Computed values

rhombohedral GeSe2Zn (R3m)
functional: LDA (VWN)
calculated direct band gap: 1.120 eV

AgCu2PS4 (Pmn21), +2.4% uniaxial strain along [010]
functional: evGW@r2SCAN
calculated direct band gap: 2.243 eV

monoclinic Sc2SeTe2 (Cc), [010]–[001] shear strain: +4.5%
functional: DSH
calculated direct band gap: 1.532 eV

hexagonal IrKO2 (P63/mmc)
functional: MN15
calculated direct band gap: 5.599 eV

tetragonal Au2Cs3I (P4/mmm)
functional: N12-SX
calculated direct band gap: 2.736 eV

hexagonal Hg2MgSe3 (P63mc)
functional: GW (G0W0@r2SCAN)
calculated direct band gap: 0.517 eV

AgTlTe (Pnma)
functional: LDA
calculated direct band gap: 0.585 eV

rhombohedral Cd2Pb3S5 (R-3m)
functional: rMS-RPBEl
calculated direct band gap: 1.119 eV

ZrSn2Se6 (C2/m)
functional: r2SCAN+D3(BJ)-ATM+SOC
calculated direct band gap: 0.563 eV

trigonal CdS3TeZn3 (P3m1), +1.5% uniaxial strain parallel to [1-100]
functional: LAK
calculated direct band gap: 0.840 eV

rhombohedral barium hexafluorotitanate (BaTiF6) (R-3m), +2.4% uniaxial strain parallel to [11-20]
functional: r2SCAN+D3(BJ)
calculated direct band gap: 5.173 eV

monoclinic Al3As4GaIn2P2 (Cm)
functional: HSE06
calculated direct band gap: 1.391 eV

rhombohedral I6Na2Pt (R-3)
functional: HSE06+D3(BJ)
calculated direct band gap: 2.028 eV
m_h* (harmonic average over directions): 0.510 mₑ
G_H: 9.67 GPa
aggregate Young's modulus Y (VRH): 24.78 GPa
elastic stiffness constant C11: 34.49 GPa
elastic stiffness constant C12: 13.60 GPa

rhombohedral boron monoselenide (BSe) (R-3m)
functional: DD-RSH-CAM
calculated direct band gap: 4.182 eV

orthorhombic Ba2O5RbTa (Immm), +1.6% biaxial strain in (010), no Poisson relaxation
functional: GW (G0W0@HSE06)
calculated direct band gap: 4.932 eV

tetragonal BeTe4Zn3 (P-4m2)
functional: HSE06
calculated direct band gap: 2.638 eV

monoclinic BeHgS2Se2Zn2 (P2)
functional: GW (G0W0@HSE06)
calculated direct band gap: 2.439 eV

Sc2O2BrI (P4mm)
functional: HSE06+D3(BJ)
calculated direct band gap: 3.988 eV

rhombohedral Ba2FN (R-3m), at a pressure of 4 GPa
functional: GW (G0W0@PBE)
calculated direct band gap: 1.676 eV

tetragonal HKRb2Te (P4/mmm)
functional: HSE12s
calculated direct band gap: 3.387 eV

rhombohedral Ba2BiO6Sb (R-3)
functional: GLLB-SC
calculated direct band gap: 4.303 eV

monoclinic PbSi5Sn2 (Cm)
functional: HSE06
calculated direct band gap: 0.478 eV

HfZrTi2S8 (P3m1), -3% uniaxial strain along [11-20], other dimensions held
functional: HSE06+D3(BJ)
calculated direct band gap: 1.101 eV

hexagonal nickel dioxide (NiO2) (P63mc), +0.75% equibiaxial strain in (0001)
functional: Hartree-Fock
calculated direct band gap: 11.59 eV